DFT results

- OH-terminated m-HfO2(-111) (terminal OH: 2.3 nm⁻², bridging OH: 2.3 nm⁻²), surface Hf atom (bonded to 6 O, and to N of the adsorbate; 1.9 Å below the adsorbate-free surface's top heavy atom) beside intact adsorbed aniline, coverage 0.76 per nm²: r2SCAN+rVV10 shortest bond length Hf-O 2.03 Å, longest bond length Hf-O 2.28 Å, bond length Hf-N (to the adsorbate) 2.41 Å